First-principles data

Within r2SCAN+rVV10, a regular C-O bond near the SiO2/4H-SiC(1-100) interface (0.4 Å into the amorphous SiO2 from interface 1, total charge 0, reaction: C-O + H2O → C-OH + H-O) (remark: one path at one site in one model; may include a change elsewhere in the stack; not checked against measurements) is found to have an E_TS − E(site⁰) − E(H2O, gas) of 1.97 eV.